Simulation summary

r2SCANh predicts that Li2EuGeS4 (space group I-42m) has a spin moment of europium of 6.91 Bohr magnetons.

DFT-LDA gives EuGeK2Se5 (space group P21/c) a spin moment of europium of 6.68 Bohr magnetons.

HSEsol gives Eu3S9Sb4 (space group Pnma) a spin moment of europium of 6.89 Bohr magnetons.